First-principles data

According to HSE06 on r2SCAN geometries, an H atom (neighbours Zn at 2.20 Å (which has 4 O), In at 2.25 Å (5 O); nearest O at 1.83 and 2.63 Å; H at 0.787 Å) at an O vacancy holding two H (charge +1; as H2; the missing O was bonded to 2 In and 2 Zn; nearest metals In at 2.1 Å, Zn at 2.3 Å, In at 2.6 Å, Zn at 3.0 Å and Ga at 3.4 Å) in amorphous multicomponent oxide with In, Ga and Zn cations in a mole ratio of 1:1:2 (remark: not checked against measurements; a learned potential made the glass; it may ionize in a larger cell; this form is never the stable one in HSE06) has a Fermi contact term of the ¹H hyperfine interaction of 133 MHz, a ¹H hyperfine interaction along the principal axis of weakest coupling of 131 MHz, a ¹H A-tensor principal value (middle by absolute value) of 133 MHz and a ¹H HFCC (largest-magnitude principal component) of 135 MHz.
According to r2SCAN ΔSCF on r2SCAN+rVV10 geometries, a Si atom (in Cl4Si2; bonded to Cl and Si, and to O of the surface) of the adsorbed product of the step O-Si(SiCl3)Cl2* + H → O-Si(SiCl3)Cl* + HCl (earlier: Si2Cl6 binds at O-H and loses Cl as HCl; SiCl3 = trichlorosilyl) on α-cristobalite SiO2(101) surface with 4.9 single silanol groups per nm² (θ = 0.61 nm⁻²) (remark: not checked against measurements; the product may have lower forms) has a Si 2p3/2 core-electron binding energy shift (ΔCEBE) relative to Si bound to 3 Cl and Si in an isolated Si2Cl6 molecule of -1.43 eV, an initial-state contribution to the Si 2p3/2 core-level shift relative to Si bonded to 3 Cl and Si in gas-phase Si2Cl6 of -0.95 eV and a final-state contribution to the Si 2p3/2 core-level shift relative to Si bonded to 3 Cl and Si in gas-phase Si2Cl6 of -0.48 eV.